DFT results

Crystal, Space group, System, observed, Functional, Computed band gap E_g [eV]
Ir2Si (001) surface, #62, d_slab = 7.6 Å, -, N12, 0.0
Au5Ta (010) surface, #38, d_slab = 5.6 Å, -, HSEsol, 0.0
Pd4BaGe4 (100) surface, #87, d_slab = 8.6 Å, -, MS-PBEl, 0.0
SnRhSr (100) surface, #129, d_slab = 6.7 Å, -, HSE06, 0.0
ZrHfS2Se2, #12, "two-dimensional structure, 2-layer stack", -, rVV10, 0.7
Mg2HgSeSTe, #8, -, -, WC, 0.4
plutonium, #70, -, "band gap = 0 eV (γ, orthorhombic, metallic, no gap)", optB86b-vdW, 0.0
In2Hf4BN (10-10) surface, #164, d_slab = 8.6 Å, -, r2SCAN, 0.0
TiZr2Ge2, #127, -, -, HSE06, 0.0
SrAg4Zn, P-6m2, -, -, HSE06, 0.0
Pd4Sr2As3, #119, -, -, PBEsol, 0.0
La2SbSe (11-20) surface, #166, d_slab = 6.6 Å, -, PBEsol, 0.0